PET-MAD-S 1.6 (machine-learned potential) run on (110) GePt₅ surface [C2/m], 8.9 Å thick layer finished: surface energy = 1.5 J/m²
PBEsol run on BaGeZn, (112̄0) slab, approximately 9 Å thick finished: density of states within about 0.2 eV of the Fermi level = 0.184 states/eV per atom
HSE06 run on (100) BCaCo₂P surface [I4mm], 5.4 Å thick layer (remark: doubtful: it includes the strain energy of another functional's geometry) finished: surface energy = 2.0 J/m²
r2SCAN run on K2MnH6 [Fm-3m] finished: shear modulus (Hill average) = 9.81 GPa, Young's modulus (Hill average) = 24.80 GPa, elastic constant C11 = 30.02 GPa, elastic constant C12 = 11.21 GPa, elastic constant C44 = 10.10 GPa, largest spin moment on one atom = 3.064 μB